## InGaZnO₄ quenched into the amorphous state at 3 K ps⁻¹, Ga atom (neighbours O at 1.90, 1.91, 1.95 and 2.04 Å; H at 1.58 Å; nearest metal Ga at 2.81 Å; 1.58 Å from the defect) at interstitial H (charge -1; as H on metal; nearest metals Ga at 1.6 Å, Zn at 2.0 Å, Zn at 2.4 Å, Ga at 3.1 Å and Zn at 3.1 Å)
r²SCAN ΔSCF results
remark: not checked against measurements; a learned potential made the glass; usually not the lowest form at this charge; without the cell's charged background, about 0.2 eV higher per unit of positive charge
core-level Ga 2p binding-energy shift (relative to its element's mean in the defect-free film): -0.38 eV